{"formula": "ZrO2 (polar orthorhombic, No. 29) doped with Zn and Mo on 6.25% and 6.25% of the cation sites respectively", "case": "fully relaxed, single Zr28Zn2Mo2O64 SQS", "xc": "HSE06", "remark": "not checked against measurements", "calculated Eg (counting any defect levels) [eV]": 3.5}
{"formula": "α-cristobalite SiO2(101) surface with a single-silanol density of 4.9 nm⁻²", "case": "reaction O-V(NEtMe)3* → O-V(NEtMe)(NMeCHMe)* + HNEtMe (hydrogen transfer between ligands; following O-H* + V(NEtMe)4 → O-V(NEtMe)3* + HNEtMe; the grafted V is bonded to one O of the surface), 1.63 nm² slab cell", "xc": "ωB97M-V//r2SCAN+rVV10", "remark": "not checked against measurements", "reaction energy including product desorption [eV]": 1.54, "reaction energy to separated products at the most favourable site found [eV]": 1.44, "surface reaction energy excluding product desorption [eV]": 0.62, "energy of desorption of the gaseous product [eV]": 0.93}
{"formula": "In-Ga-Zn oxide (amorphous, 1:2:1 metal atomic ratio)", "case": "metal with a share of the trapped electrons at an O vacancy (charge 0)", "xc": "LAK on r2SCAN geometries", "remark": "such values missed their lab check, which had only other elements; a learned potential made the glass; some sites include a lasting rearrangement of the glass", "mean absolute nuclear quadrupole coupling constant C_Q of indium-115 across 17 sites where that atom is indium [MHz]": 292, "lowest absolute value of C_Q(¹¹⁵In) across 17 sites occupied by indium [MHz]": 93, "max abs(C_Q) for ¹¹⁵In over 17 sites where that atom is In [MHz]": 403, "1σ width of the distribution of indium-115 quadrupolar coupling (C_Q) magnitudes over 17 In sites [MHz]": 86, "mean magnitude of the ¹¹⁵In quadrupolar coupling constant C_Q over the 3 sites coordinated by 3 O [MHz]": 376, "mean magnitude of the ¹¹⁵In quadrupolar coupling constant C_Q over the 10 sites coordinated by 4 O [MHz]": 311}
{"formula": "monoclinic HfO2", "sg": "P2_1/c, #14", "case": "S_O–Ca_Hf, charge +2, at a 3-fold site of O, C1 symmetry, atom: the defect's S, with 2 O, 4 Hf and 1 Ca as neighbours", "xc": "HSE06 at r2SCAN's lattice", "ωE (stiffest axis, all other atoms clamped) [cm^-1]": 560}
{"formula": "the gas-phase insertion RhCl3 + SiHCl → Rh(SiHCl2)Cl2", "xc": "r2SCAN-D4//ωB97X-D3(BJ)", "remark": "the same calculation in ωB97M-V missed its lab check on activation energies; a ground state's spin is unsure", "singlet TS enthalpy at 298 K with respect to the isolated reactants (step 2 of 2) [kJ/mol]": -379.8}
{"formula": "amorphous indium gallium oxide with an atomic In:Ga ratio of 3:1", "case": "Ga atom (neighbours O at 1.89, 1.91, 1.94 and 2.05 Å; H at 1.65 Å; nearest metal In at 3.15 Å; 1.65 Å from the defect) at an O vacancy holding two H (charge 0; as two H on metals; the missing O was bonded to 3 In and 1 Ga; nearest metals Ga at 2.1 Å, In at 2.2 Å, In at 2.2 Å, In at 2.3 Å and In at 3.6 Å)", "xc": "r2SCAN", "remark": "not checked against measurements; a learned potential made the glass; with the core hole its sign may differ", "initial-state Ga 1s binding energy relative to the average for gallium in the defect-free film [eV]": 0.30, "initial-state ΔBE(Ga 1s) vs. the same atom without the defect [eV]": 0.14}
{"formula": "β-ZrF4(100) with one added ZrF4 unit", "case": "ligand transfer F* + SnCl4 → Cl* + SnFCl3, which hands Cl to the added Zr atom (originally bonded to 6 F), 1.54 nm² cell", "xc": "RPBE//r2SCAN+rVV10", "remark": "not checked against measurements", "E_ads before reaction (negative = bound) [eV]": 1.31, "overall reaction energy, separated reactants to separated products [eV]": 0.67, "reaction energy to the adsorbed products, referenced to the separated reactants, excluding desorption [eV]": 0.93, "ΔE_des of the gaseous product [eV]": -0.25}
{"formula": "aqueous-phase scission of the gallium–nitrogen bond in Ga(OH)F(H2O)-NHGa(OH)2(H2O) (a molecular model for GaN) by the HF2⁻ ion", "case": "plus 3 explicit H2O, etchant conc. 1 M, route beginning with attachment of the incoming group to the metal", "xc": "PBE0-D3(BJ)/SMD//B3LYP-D4", "remark": "this method missed its lab check; the change with temperature is unreliable; the metal has fewer neighbors than in many solids, so may react far more easily than its film; the metal may hold too few waters; ωB97M-V's barriers on metals are below measured ones; forms with a further bridge, which can be much lower, were left out", "decadic logarithm of the Eyring–Polanyi rate per bond in s⁻¹ at 80 °C with etchant at 1 mol dm⁻³": 3.6}
{"formula": "bare anatase TiO2(101)", "case": "N atom (bonded to 3 H, and to Ti of the surface) of intact adsorbed NH3, coverage 0.86 per nm²", "xc": "r2SCAN on r2SCAN+rVV10 geometries", "ground-state Bader charge of N [e]": -1.26, "net Bader charge of the core-ionized nitrogen atom, core-hole charge included [e]": -1.36, "adsorbate Bader electron gain in the core-hole state (overstates charge transfer)": 0.16}
{"formula": "1L InS (GaSe type) on polar 1L Ga2Se3 (α-In2Se3 type)", "case": "with 1×1 on 1×1 cells and the polar layer strained to fit, dipole of the polar layer oriented away from GaSe-type InS, placed on its sixfold side", "xc": "HSE06 on r2SCAN+rVV10 geometries", "remark": "not checked against measurements", "calculated Eg [eV]": 1.7}
{"formula": "B4 CaO with 1 Be_Ca per 16 f.u.", "case": "fully relaxed, space group P1", "xc": "HSE06 on r2SCAN+rVV10 geometries", "remark": "not checked against measurements; the wurtzite cell's phonons weren't tested", "calculated Eg [eV]": 4.6}
{"formula": "amorphous indium zinc oxide with an atomic In:Zn ratio of 1:5", "case": "O atom (bonded to 4 Zn; 2.66 Å from the defect) at an O vacancy (charge +2; the missing O was bonded to 4 Zn; nearest metals Zn at 1.9 Å, Zn at 2.0 Å, Zn at 2.1 Å, Zn at 2.9 Å and Zn at 3.3 Å)", "xc": "r2SCAN", "remark": "such values missed their lab check; a learned potential made the glass", "¹⁷O QCC (C_Q) [MHz]": -1.78, "quadrupole asymmetry parameter η": 0.55}
{"formula": "W(110) slab with an adatom", "case": "reaction W(CO)* → W(CO)(g) at the added W atom (originally bonded to 4 W), lateral cell area of 1.77 nm²", "xc": "RPBE//r2SCAN+rVV10", "remark": "not checked against measurements; a state may be metastable", "desorption energy (E_des) of the etch product [eV]": 6.92}
{"formula": "amorphous Ga-Zn oxide (Ga:Zn = 5:1)", "case": "Zn atom (with a share of the trapped electrons; neighbours O at 1.95, 2.05 and 2.06 Å; nearest metal Ga at 2.46 Å; 4.11 Å from the defect) at interstitial H (charge -1; as a hydroxyl; nearest metals Ga at 2.4 Å, Ga at 2.5 Å, Zn at 2.8 Å, Ga at 2.9 Å and Ga at 3.0 Å)", "xc": "r2SCAN", "remark": "such values missed their lab check; a learned potential made the glass; metals trap two of the electrons; includes a lasting rearrangement of the glass; the sign means little, as η is near 1", "zinc-67 quadrupolar coupling C_Q [MHz]": -18.7, "quadrupole asymmetry parameter η": 0.98}
{"formula": "4H-SiC", "sg": "P6_3mc, #186", "case": "pair made of a substitutional vanadium impurity at the silicon site and a substitutional beryllium impurity at the silicon site, 4H polytype, charge -2, spin 1/2, on the hexagonal site of Si and the quasi-cubic site of Si, about Cs symmetry, nucleus: C with 2 Si at 1.83 Å, 1 V at 1.85 Å and 1 Be at 1.96 Å, 1.85 Å from the atom with the most spin", "xc": "r2SCAN on HSE06 geometries", "net spin within the atom's Voronoi cell [electrons]": -0.065}
{"formula": "a shorted capacitor of wurtzite AlN (0001) between RhAl(110) electrodes", "case": "8 cation planes thick, CsCl-type RhAl strained to fit the film, abrupt single-domain model, polarized from bottom to top, with one N moved from the film's outermost layer into the electrode at the top interface, one per 83 Å², neutral cell", "xc": "RPBE on r2SCAN+rVV10 geometries", "remark": "not checked against measurements; the electrode is strained by up to 6.4%", "energy with that N displaced into the electrode, relative to leaving it in place [eV]": 4.49}
{"formula": "bare Ta(110) slab", "case": "Cl atom (in ClSi; bonded to Si) of reacted SiCl4 (split into ClSi (on Ta) and 3 × Cl (on Ta)), at a coverage of 0.81/nm²", "xc": "r2SCAN ΔSCF on r2SCAN+rVV10 geometries", "remark": "its lab check passed, but had no case like this; other products may be lower", "Cl 2p3/2 BE (vs. EF, one-point calibration to experiment) [eV]": 198.88}
{"formula": "Si(110) covered with hydrogen except at the reacting site", "case": "band of the Si-H stretch of SiH bonded to three Si (one mode per cell) at the reacting site before the step Cl* + H* → HCl(g) (at two top atoms that face each other across a trough (Ge-Cl and Ge-H)), lateral cell size 1.3 nm²", "xc": "r2SCAN+rVV10", "average length of the stretching bonds [angstrom]": 1.489, "longitudinal interatomic force constant (Cartesian IFC) of the bond [eV/Å²]": 16.3}
{"formula": "TaN", "sg": "P-62m", "case": "S trapped at a vacancy of N", "xc": "RPBE on rescaled r2SCAN geometries", "remark": "not checked against measurements; the small cell strains the interstitial, raising its energy", "log10 of the vacancy concentration per host atom required to trap 50% of the S at 100 °C": -48.4, "log10 of the vacancy concentration per host atom required to trap 50% of the S at 400 °C": -26.6, "log10 of the vacancy concentration per host atom required to trap 50% of the S at 800 °C": -16.5}
{"formula": "the reaction SiH2Br2* → SiH2Br* + Br* on Si/Ti-terminated C54-TiSi2(131) (axes a < b < c)", "xc": "harmonic transition-state theory on rev-vdW-DF2", "remark": "this method missed its lab check on barriers; it probably has a faster way to split", "log₁₀(k_−1/s⁻¹), reverse step, per site with θ = 1 for each reacting adsorbate, T = 300 °C": 2.1, "log10 of the reactive sticking coefficient at 300 °C": 0.0}
{"formula": "ZrSiO4", "sg": "I41/amd", "case": "Ag on Si's site", "xc": "DD-RSH-CAM", "remark": "less sure for a partly filled d or f shell", "(2+/1+) level relative to the valence band maximum [eV]": 2.40, "(2+/1+) level's depth below the conduction band minimum [eV]": 5.60, "(1+/1-) level relative to the valence band maximum [eV]": 2.67, "(1+/1-) level's depth below the conduction band minimum [eV]": 5.33, "(1-/2-) level relative to the valence band maximum [eV]": 3.33, "(1-/2-) level's depth below the conduction band minimum [eV]": 4.66}
{"formula": "GaN", "case": "F_i–Ca_Ga, charge -1, spin 1/2, about C1 symmetry, nucleus: Ga with 4 N at 1.95 to 2.04 Å and 1 F at 2.00 Å, 2.04 Å from the atom with the most spin", "xc": "HSE06", "remark": "the isotropic part lacks core polarization", "Fermi contact term for ⁶⁹Ga [MHz]": -54.2, "axial hyperfine coupling constant b of ⁶⁹Ga (with A∥ = a + 2b) [MHz]": -1.46}
{"formula": "substitutional Ti on the Zr site in amorphous Zr41Si11N48", "case": "averaged over the different sites", "xc": "PBEsol on r2SCAN geometries", "remark": "not checked against measurements; a learned potential made the glass; sites were chosen for an easy hop of the host's atom", "solute–vacancy binding energy for an adjacent Zr vacancy (positive = attraction) [eV]": -0.16, "Em into a neighbouring V_Zr [eV]": 1.83, "vacancy-hop activation energy relative to Zr self-diffusion (migration barrier difference minus binding energy) [eV]": -0.04}
{"formula": "TaC", "sg": "Fm-3m", "case": "free-standing 0.64 nm thick (111) film, 5 atomic layers, both faces Ta-terminated", "xc": "RPBE on rescaled r2SCAN geometries", "remark": "this method missed its lab check on elements' work functions", "work function [eV]": 4.73}